Calculated properties

Compound  Space group  System  Theory  Remark  Result
NiSi  Pnma  V migration by the interstitial mechanism, axes b < a < c  r²SCAN  -  net Bader charge of the V atom in the transition state 1.06 e; V magnetic moment at the saddle point 1.49 Bohr magnetons; relaxation volume at the saddle point 18.6 Å3; nearest vanadium-nickel distance at the transition state 2.31 Å; nearest vanadium-silicon distance at the transition state 2.41 Å
an extra V atom in amorphous Ta4N  -  relaxed from the largest voids, mean over sites  r²SCAN  a learned potential made the glass  Bader partial charge of vanadium at rest, not at the saddle point 0.35 e; Bader volume of V at its equilibrium site 11.9 Å3; magnetic moment of V at rest 0 Bohr magnetons; distance from V to its nearest neighbor at rest 2.18 Å
Si(100)-(2×1), with one H on each dimer atom  -  V atom (in Cl2OV; bonded to O and 2 Cl, and to Si of the surface) of the adsorbed product of the step Si-H* + VOCl3 → Si-VOCl2* + HCl, coverage 0.85 per nm²  r2SCAN on r2SCAN+rVV10 geometries  the product may have lower forms; less sure, as electrons probably drifted into a level that the hole pulls down  q_Bader(V) with the core hole (hole charge included) 1.32 e; extra electrons in the adsorbate's Bader volumes with the core hole relative to the ground state (overestimate of charge transfer) 0.88
additional vanadium atom in the amorphous Si3N4 matrix  -  charge +4, mean over cells' lowest sites  r²SCAN  a learned potential made the glass; charge or spin leaves the guest in some cells; the guest binds to a flaw of the glass in some cells  V Bader charge 1.89 e; N↑ − N↓ 1 Bohr magnetons
IrO2  #136  vanadium substituting for Ir  r²SCAN  -  net Bader charge of vanadium 2.14 e; atomic magnetic moment of vanadium 1.16 Bohr magnetons; trace of the relaxation volume tensor -2.3 Å3; nearest V–O separation 1.93 Å
VSi2  #180  C40 structure  r²SCAN  -  Bader atomic charge on V, site with 10 Si neighbours 0.85 e; Bader charge of Si on the site with 5 Si and 5 V neighbors -0.42 e
4H-SiC  -  complex of vanadium substituting for Si and P substituting for C, 4H polytype, charge +2, on the C site with 4 Si at 1.89 Å and the Si site with 4 C at 1.88 to 1.89 Å, atom: V with 4 C at 1.90 to 2.31 Å, 1 P at 2.34 Å and 3 Si at 2.62 to 2.63 Å, part of the defect  r²SCAN  -  QTAIM atomic charge of V in the ground state 1.55 e
RhAl  #221  vanadium diffusing by the vacancy mechanism, on Rh's site, paired with a vacancy of Rh  r²SCAN  -  net atomic charge of V from Bader analysis, lowest-energy state 0.37 e; V magnetic moment in the lowest-energy configuration 2.21 Bohr magnetons; ΔV_rel (ground state) -1.5 Å3; shortest V–Al interatomic distance in the most stable configuration 2.61 Å; shortest V–Rh interatomic distance in the most stable configuration 2.96 Å